Hf(NMe2)4 adsorbed on bare β-Si3N4(0001), non-dissociative adsorption, θ = 0.67 nm⁻² by ωB97M-V//r2SCAN+rVV10 (remark: not checked against measurements; partly dissociated, with a bond stretched by over 18%; the surface is metastable, as it has a lower form) -> adsorption energy (negative if bound) -9.31 eV